Simulation summary

At the CCSD(T) with measured sublimation enthalpies level, the reaction MoOCl4(g) + 3 HCOOH(g) → Mo(s) + 3 CO2(g) + 4 HCl(g) + H2O(g) shows a Δ_rH(298 K) of -1.29 eV. At the ωB97M-V/SMD//B3LYP-D4 level, the wet-etch step in which aqueous HF2⁻ breaks the Si-O bond of the SiO2 cluster model SiF3-OSi(OH)3 (1 additional explicit water molecule(s), etchant 1 mol/L, associative pathway) (remark: this method missed its lab check; with so few waters the separated reactants lie too high, so the etchant seems too reactive) shows a G_rel of the 3rd intermediate (adduct, T = 25 °C, zero at isolated reactants) of -47.7 kJ/mol, a G_rel of the 4th TS (Si–O bond-breaking step, 25 °C, separated reactants as reference) of -32.0 kJ/mol and a G_rel of the product complex (25 °C, reference: infinitely separated reactants) of -52.2 kJ/mol. According to HSE06 ΔSCF on r2SCAN+rVV10 geometries, an N atom (bonded to 2 C and Ta; one of 3 alike) of intact adsorbed Ta(NMe2)5 on pristine monoclinic ZrO2(-111) (surface coverage 0.75 nm⁻²) (remark: its lab check passed, but had no case like this; partly dissociated, with a bond stretched by over 18%) has a N 1s core-level binding energy (CLBE, from the surface's pre-adsorption vacuum level, aligned to one measured peak) of 403.15 eV. According to GGA-PBEsol, the antipolar Pbca phase of HfO2 with Y and Ta substituted on 6.25% and 6.25% of the cation sites, respectively (Hf28Y2Ta2O64 SQS supercell, one configuration, matched to the polar phase's (001) plane at -2% biaxial strain, own lowest-energy orientation) (remark: not checked against measurements) has a shortest pseudocubic lattice parameter of 4.929 Å, a b_pc (a_pc ≤ b_pc ≤ c_pc) of 5.130 Å and a largest pseudocubic lattice parameter of 5.229 Å. According to HISS, Mg on the Al site in rhombohedral LAO (total spin moment of 3 μB in the +2 charge state and 2 μB in the +1 charge state) has a mass-weighted atomic displacement between the relaxed +2 and +1 charge states of 2.91 amu^½ Å and a largest atomic displacement between the +2 and +1 charge states of 0.21 Å. According to r²SCAN, an In atom (neighbours O at 2.07, 2.08, 2.17, 2.17 and 2.44 Å; nearest metal Ga at 3.00 Å) in amorphous In-Ga-Zn-O (In:Ga:Zn = 4:1:1) (defect-free, melt-quenched sample 6) (remark: not checked against measurements; a learned potential made the glass) has an initial-state contribution to the In 1s binding energy shift from the average over In atoms in the defect-free film of 0.37 eV. According to r2SCAN-D4//ωB97X-D3(BJ), the gas-phase insertion pathway from InF3 + GeH2 to In(GeH2F)F2 has a ΔH_rxn at 298 K of -257.6 kJ/mol. According to harmonic transition-state theory on optB88-vdW//rev-vdW-DF2, the reaction HCl* → Cl* + H* on Ru/Si-terminated CsCl-type RuSi(110) precovered with 3.1 Cl per nm² (0.97 nm² cell) (remark: the same calculation in rev-vdW-DF2 missed its lab check on clean surfaces' barriers) has a log10(k_rev/s⁻¹) at 300 °C, per site at unit coverages of 4.9. At the r2SCAN+rVV10//rev-vdW-DF2 level, Al(N(CH3)2)2(dmap) adsorbed on Al/Cu-terminated η2-CuAl(001) (axes b < c < a) (dmap: 1-dimethylamino-2-propoxide) (remark: the same calculation in rev-vdW-DF2 missed its lab check) shows an adsorption energy ΔE_ads (exothermic negative) of -3.73 eV and an energy of formation from Al(s), CH4(g), H2O(g), NH3(g) and H2(g) of 3.55 eV. According to r2SCAN on HSE06 geometries, a complex of Ge on the Al site and Y on the Al site in 2H-aluminum nitride (charge 0, spin 1/2, about C1 symmetry, nucleus: N with 2 Al at 1.83 to 1.84 Å, 1 Ge at 1.91 Å and 1 Y at 2.19 Å, 1.91 Å from the atom with the most spin) (remark: this charge is never the stable one; in a test radical the isotropic part was over 25% off the all-electron value) has a ¹⁴N isotropic hyperfine coupling constant of 48.3 MHz and a nitrogen-14 anisotropic hyperfine parameter (A∥ − a)/2 of 6.16 MHz. At the r²SCAN level, one Ge interstitial in carbon-doped oxide (SiCOH) with a methyl-to-Si ratio of 1/3 (in the 0 charge state, mean over the most stable site of each cell) (remark: not checked against measurements; the glass is a bond-switching model) shows a solution energy with respect to elemental bulk Ge of 2.07 eV and a solution energy relative to a free Ge atom of -1.80 eV. At the HSE level, an As dangling bond with one As, one Ga and one In back-bond near the Al2O3/As-terminated In0.5Ga0.5As(001) interface (1.4 Å into the In0.5Ga0.5As from interface 2, the lower As-terminated (001) face of In0.5Ga0.5As against Al2O3, total charge 0, reaction: among the atoms of As• + H2S, a step that forms As-S) (remark: one path at one site in one model; the start was held apart, and is no minimum; not checked against measurements) shows an E_IS − E(DB⁰) − E(H2S, gas) of 0.07 eV. According to r²SCAN, vacant O site near the boundary between non-crystalline La2O3 and non-crystalline SiO2 (4.0 Å from interface 2 in a-La2O3, coordinated by 4 La) (remark: one site in one model; the glass itself may hold the carrier; the defect moves or rebonds away from this site; not converged with the cell's size; a lower structure may be missing; the same calculation in HSE06 missed its lab check) has a Fermi level above the amorphous La2O3 VBM at which charge states +2 and 0 have equal formation energy of 2.84 eV. According to r2SCAN+rVV10//rev-vdW-DF2, dissociation of adsorbed CH2OH into HCHO* and H* on Al-terminated ZrAl3(110) (D0₂₃ structure) (remark: not checked against measurements) has a Δ_rE for separately adsorbed species of -0.26 eV. According to r2SCAN ΔSCF on r2SCAN+rVV10 geometries, a C atom (bonded to H, 2 C and Hf; one of 5 alike) of intact adsorbed HfCp(NMe2)3 on surface-fluorinated monoclinic HfO2(001) bearing 7.6 bridging fluorine atoms per square nanometer (surface coverage 0.95 nm⁻²) (remark: its lab check passed, but had no case like this; one of several forms of this termination; the surface is metastable, as it has a lower form) has a C 1s core-level binding energy (CLBE, from the surface's pre-adsorption vacuum level, aligned to one measured peak) of 290.07 eV. According to r²SCAN, fluorine trapped by the carbon vacancy in tantalum hemicarbide (Ta2C) (space group #164) (F coordinated by 6 Ta) has a net Bader charge of fluorine of -0.89 e and a QTAIM atomic basin volume of F of 8.9 Å^3.